Computed values

| formula | space group | theory | energy of formation [eV/atom] |
|---|---|---|---|
| rhombohedral ordered Ta₀.₅Nb₀.₅VO₃ | R3, No. 146 | r2SCAN+U | -2.59 |
| Y6NiCu2 | Immm | r2SCAN | -0.13 |
| Rb3LuCl6 | R-3 | r2SCAN+rVV10 | -2.47 |
| trigonal ZrRh₂In₂ | P3̄m1, No. 164 | r2SCAN | -0.63 |
| monoclinic Tl₃CeF₆ | P2₁/c, No. 14 | r2SCAN+U | -2.85 |
| tetragonal TiNbMnCo | P4mm, No. 99 | r2SCAN | -0.16 |
| ScGa2Si | P4/mmm | r2SCAN | -0.38 |
| tetragonal La₂Pd₃AuAs₄ | P4̄m2, No. 115 | r2SCAN | -0.93 |
| CaYB12 | Fm-3m | r2SCAN | -0.48 |
| monoclinic La₃Pd₄Zn₂ | C2/m, No. 12 | r2SCAN | -0.77 |
| trigonal Ta₄Nb₅ | P3̄m1, No. 164 | r2SCAN | 0.00 |
| K5PuO6 | C2/m | r2SCAN+U | -2.10 |